wurtzite GaN (P63mc), B on Ga's site next to interstitial N, charge -1, Cs symmetry by HSE06 at r²SCAN's lattice → shortest N–B bond length at the defect 1.445 Å